First-principles data

[r2SCAN + one-dimensional multiphonon theory with HSE06 coupling] bixbyite diindium trioxide, oxygen interstitial adjacent to a hydrogen interstitial defect, net spin moment: 1 μB for charge 0, 0 μB for charge -1 (remark: one charge is never the lowest (negative U); depends on where the coupling is taken; such values missed their lab check badly, and real capture can be far faster): electron capture cross section by direct multiphonon emission at 300 K for the defect in charge state 0 = 4.5e-17 cm²
[r2SCAN + one-dimensional multiphonon theory with HSE06 coupling] monoclinic zirconium(IV) oxide (P2_1/c, monoclinic), nitrogen-on-oxygen substitution, O sublattice position coordinated by 4 Zr atoms, mean separation 2.21 Å, total spin magnetization 1 μB (charge state 0), 0 μB (charge state -1), metastable state of the 0 defect (remark: one charge is never the lowest (negative U); the host also self-traps holes; from an extrapolated curve; other routes probably dominate; such values missed their lab check badly, and real capture can be far faster): direct multiphonon hole capture cross-section at 300 K, charge state -1 = 1.7e-15 cm²